When Sr4As2O (space group I4/mmm) is calculated with r2SCAN+rVV10 and r2SCAN, the strongest infrared line is 367 cm-1, the strongest infrared line's intensity is 1301 km/mol, the total infrared intensity is 3233 km/mol and the highest polar longitudinal frequency is 404 cm-1.
When n-type conduction in γ-In2Se3 is calculated with r2SCAN with spin–orbit coupling, the Seebeck coefficient at 600 K (doping 1e+18 per cm³) is -349 μV/K, the Seebeck coefficient at 600 K (doping 1e+19 per cm³) is -169 μV/K and the Seebeck coefficient at 600 K (doping 1e+20 per cm³) is -52 μV/K.
When BiCuSe2 (space group Pnma) is calculated with r2SCAN with spin–orbit coupling (remark: The undoped crystal's own electrons and holes change the coefficient by 10 μV/K or more up to 10¹⁹ per cm³ at 600 K and up to 10²⁰ at 900 K, and the second set's often at heavier doping and lower temperature too. Those values, of which some even have their sign reversed, hang on the gap, and on giving electrons and holes the same relaxation time. r2SCAN usually makes a gap too narrow. HSE06 gives these bands a gap of 0.75 eV), the undoped Seebeck coefficient (a, 300 K) is -415 μV/K, the undoped Seebeck coefficient (a, 600 K) is -289 μV/K, the undoped Seebeck coefficient (a, 900 K) is -224 μV/K, the undoped Seebeck coefficient (b, 300 K) is -267 μV/K, the undoped Seebeck coefficient (b, 600 K) is -74 μV/K and the undoped Seebeck coefficient (b, 900 K) is -9 μV/K.
When sulvanite-type Cu3TaS4 (space group P-43m) is calculated with r2SCAN meta-GGA, the largest longitudinal e is 0.11 C/m², the largest longitudinal d is 2.9 pC/N, the largest shear d is 5.0 pC/N, the size of hydrostatic d is 0.0 pC/N, the largest longitudinal g is 52.8 mV m/N and the largest thickness coupling k2 is 0.4 %.
We ran r2SCAN+rVV10 on CsI (space group Fm-3m) and found that its rms displacement along one axis at 0 K (Cs) is 0.055 Å and its rms displacement along one axis at 0 K (I) is 0.056 Å.
We ran r2SCAN meta-GGA on Fe3Al2B2 (space group Cmmm) (remark: without LO-TO splitting) and found that its highest zone-center phonon frequency is 891 cm-1.
We ran r2SCAN meta-GGA on Li6WN4 (space group P42/nmc) and found that its rms displacement along one axis at 298 K (Li) is 0.100 Å, its rms displacement along one axis at 298 K (W) is 0.054 Å and its rms displacement along one axis at 298 K (N) is 0.075 Å.
We ran r2SCAN meta-GGA on Li2CaSiO4 (space group I-42m) and found that its isochoric specific heat at 298 K is 0.936 J/(g K).
When chalcopyrite LiGaTe2 is calculated with r2SCAN+rVV10 and r2SCAN, the elastic constant (C11) is 44.5 GPa, the elastic constant (C12) is 20.5 GPa, the elastic constant (C13) is 27.8 GPa, the elastic constant (C33) is 44.3 GPa, the elastic constant (C44) is 21.8 GPa and the elastic constant (C66) is 15.2 GPa.
When NiMoO4 (space group Cmcm) (at 300 K) is calculated with r2SCAN+U, the lattice thermal conductivity within one 100 nm grain (a) is 6.8 W/(m K), the lattice thermal conductivity within one 100 nm grain (b) is 5.6 W/(m K) and the lattice thermal conductivity within one 100 nm grain (c) is 5.8 W/(m K).
We ran r2SCAN with spin–orbit coupling on n-type conduction in Ba3Ti2O7 (space group I4/mmm) and found that its highest power factor over relaxation time (300 K) is 9.1 ×10¹⁰ W/(m K² s), its highest power factor over relaxation time (600 K) is 20 ×10¹⁰ W/(m K² s) and its highest power factor over relaxation time (900 K) is 29 ×10¹⁰ W/(m K² s).
We ran r2SCAN and r2SCAN+rVV10 on Ca3Se2S (space group Immm) and found that its highest polar longitudinal frequency is 309 cm-1.
We ran r2SCAN meta-GGA on MgRu2O6 (space group P-31m) and found that its rms displacement along one axis at 0 K (Mg) is 0.054 Å, its rms displacement along one axis at 0 K (Ru) is 0.033 Å and its rms displacement along one axis at 0 K (O) is 0.054 Å.
When hole carriers in RbCdZrF7 (space group Cmcm) is calculated with r2SCAN with spin–orbit coupling (remark: The holes are so heavy that they may hop rather than move in bands, which the calculation assumes), the highest power factor over relaxation time (300 K) is 4.6 ×10¹⁰ W/(m K² s), the highest power factor over relaxation time (600 K) is 2.9 ×10¹⁰ W/(m K² s) and the highest power factor over relaxation time (900 K) is 2.3 ×10¹⁰ W/(m K² s).
We ran HSE06 with spin–orbit coupling on n-type conduction in BaYAgTe3 (space group Cmcm) and found that its Seebeck coefficient at 300 K (doping 1e+18 per cm³) is -431 μV/K, its Seebeck coefficient at 300 K (doping 1e+19 per cm³) is -238 μV/K, its Seebeck coefficient at 300 K (doping 1e+20 per cm³) is -83 μV/K and its Seebeck coefficient at 300 K (doping 1e+21 per cm³) is -22 μV/K.
We ran HSE06 with spin–orbit coupling on n-type conduction in YIn(PO4)2 (space group I-4m2) and found that its highest power factor over relaxation time (300 K) is 3.0 ×10¹⁰ W/(m K² s), its highest power factor over relaxation time (600 K) is 8.3 ×10¹⁰ W/(m K² s) and its highest power factor over relaxation time (900 K) is 15 ×10¹⁰ W/(m K² s).